DFT (PBEsol) predicts that ordered AgZnIn0.25Ga0.75 (space group P3m1) (remark: doubtful: the cell and its end members may not have kept one structure) has a mixing enthalpy with respect to P3m1 AgZnGa and P3m1 AgZnIn of 5.001 meV/atom.